Compound	System	Functional	Remark	Result
near-interface O vacancy with N incorporated in an amorphous Al2O3/bixbyite In2O3(001) stack	4.7 Å from interface 1, on the bixbyite In2O3 side	r²SCAN	one site in one model; not checked against measurements	energy gain on capture of a free N atom (positive if bound) without change of the charge state +2 0.99 eV; energy gain on capture of a free N atom (positive if bound) without change of the charge state +1 2.58 eV; energy gain on capture of a free N atom (positive if bound) without change of the charge state 0 3.97 eV; BE w.r.t. free N atom (E_F at bixbyite In2O3 VB edge, positive = bound) 0.99 eV; N removal energy referenced to the free atom at E_F = (E_c + E_v)/2 of bixbyite In2O3 (positive if bound) 1.96 eV; nitrogen binding energy referenced to the isolated atom in the n-type limit (Fermi energy at the CBM of bixbyite In2O3, positive if favorable) 4.04 eV
V_O–N complex near the a-HfO2/a-InGaZn4O7 interface	distance from interface 1 into the amorphous InGaZn4O7: 6.7 Å	r²SCAN	one site in one model; a lower structure may be missing; includes a wider rearrangement of the stack; not checked against measurements	energy gain on capture of a free N atom (positive if bound) without change of the charge state +2 1.58 eV; N binding energy with E_F at the valence band edge of a-InGaZn4O7 (free-atom reference, positive = bound) 1.88 eV; E_bind of N (isolated-atom reference, positive = stable against loss of the atom), E_F at mid-gap of amorphous InGaZn4O7 1.58 eV
V_O–N complex near the a-Al2O3/a-InGaZn4O7 interface	distance from interface 2 into the amorphous InGaZn4O7: 0.2 Å	r²SCAN	one site in one model; a lower structure may be missing; includes a wider rearrangement of the stack; not checked against measurements	N binding energy with E_F at the valence band edge of a-InGaZn4O7 (free-atom reference, positive = bound) 3.12 eV
V_O + N near the interface of a-SiO2 on a-InGaZnO4 (model 2)	distance from interface 2 into the amorphous SiO2: 0.5 Å	r²SCAN	one site in one model; includes a wider rearrangement of the stack; not checked against measurements	energy gain on capture of a free N atom (positive if bound) without change of the charge state +2 3.23 eV; energy gain on capture of a free N atom (positive if bound) without change of the charge state 0 5.20 eV; N binding energy with E_F at the valence band edge of a-InGaZnO4 (free-atom reference, positive = bound) 3.78 eV; E_bind of N (isolated-atom reference, positive = stable against loss of the atom), E_F at mid-gap of amorphous InGaZnO4 3.23 eV; N binding energy with E_F at the conduction band edge of a-InGaZnO4 (free-atom reference, positive = bound) 4.72 eV
V_O–N complex near the a-Al2O3/a-InGaZnO4 interface	distance from interface 1 into the amorphous Al2O3: 1.2 Å	HSE06	one site in one model; includes a wider rearrangement of the stack; not checked against measurements	energy gain on capture of a free N atom (positive if bound) without change of the charge state +1 2.85 eV; energy gain on capture of a free N atom (positive if bound) without change of the charge state 0 4.62 eV
V_O–N complex near the a-Al2O3/a-SiO2 interface	distance from interface 1 into the amorphous Al2O3: 1.2 Å	HISS	one site in one model; a nearby site is lower; a lower state of another sort isn't counted; includes a wider rearrangement of the stack; a lower structure may be missing; not checked against measurements	energy gain on capture of a free N atom (positive if bound) without change of the charge state +2 2.77 eV; N binding energy with E_F at the valence band edge of a-Al2O3 (free-atom reference, positive = bound) 3.11 eV; E_bind of N (isolated-atom reference, positive = stable against loss of the atom), E_F at mid-gap of amorphous Al2O3 4.49 eV
O vacancy with added N near the interface of orthorhombic Hf0.5Zr0.5O2(100) on amorphous SiO2	within orthorhombic-phase Hf0.5Zr0.5O2 at a distance of 0.3 Å from interface 1	HSE06	one site in one model; includes a wider rearrangement of the stack; not checked against measurements	energy gain on capture of a free N atom (positive if bound) without change of the charge state +2 1.70 eV; energy gain on capture of a free N atom (positive if bound) without change of the charge state +1 4.25 eV
V_O–N complex near the a-Al2O3/a-In3GaZn2O8 interface	distance from interface 1 into the amorphous In3GaZn2O8: 2.6 Å	HSE06	one site in one model; the defect moves or rebonds away from this site; a lower structure may be missing; includes a wider rearrangement of the stack; not checked against measurements	energy gain on capture of a free N atom (positive if bound) without change of the charge state +2 2.43 eV; N binding energy with E_F at the valence band edge of a-In3GaZn2O8 (free-atom reference, positive = bound) 3.65 eV; E_bind of N (isolated-atom reference, positive = stable against loss of the atom), E_F at mid-gap of amorphous In3GaZn2O8 2.52 eV